Calculated properties

Crystal	Symmetry	System	Method	Remark	Ea for diffusion at constant cv [eV]
tantalum(III) nitride (TaN)	P-6m2, hexagonal	vacancy-mediated scandium diffusion, replacing tantalum, with a tantalum-site vacancy as its partner	PBEsol on r2SCAN geometries	the same calculation in r2SCAN missed its lab check	3.32
titanium disilicide (TiSi2)	Cmcm, orthorhombic	vacancy-mediated zinc diffusion, Si-site substitution plus Si vacancy, a < c < b cell convention	optB86b-vdW on r2SCAN geometries	the same calculation in r2SCAN missed its lab check	0.79
niobium diboride (NbB2)	P6/mmm, hexagonal	vacancy-mediated gold diffusion, replacing niobium, with a niobium-site vacancy as its partner	PBEsol on r2SCAN geometries	the same calculation in r2SCAN missed its lab check	5.12
NbN	P-6m2	Be migration by the vacancy mechanism, on Nb's site, paired with a vacancy of Nb	RPBE on r2SCAN geometries	the same calculation in r2SCAN missed its lab check	1.31
rhodium aluminide (RhAl)	Pm-3m, cubic	vacancy-mediated osmium diffusion, starting from an Os_Al–V_Al pair, whose minimum-energy arrangement puts Os on the Rh sublattice	optB86b-vdW on r2SCAN geometries	the same calculation in r2SCAN missed its lab check; an upper bound	1.75
Nb4N3	I4/mmm	Fe migration by the vacancy mechanism, on Nb's site, paired with a vacancy of Nb	optB86b-vdW on r2SCAN geometries	the same calculation in r2SCAN missed its lab check	3.07
tungsten monocarbide (WC)	P-6m2, hexagonal	vacancy-mediated rhodium diffusion, replacing tungsten, with a tungsten-site vacancy as its partner	r2SCAN	this method missed its lab check	3.32
RuTi	Pm-3m, cubic	vacancy-mediated antimony diffusion, replacing titanium, with a titanium-site vacancy as its partner	RPBE on r2SCAN geometries	the same calculation in r2SCAN missed its lab check	2.28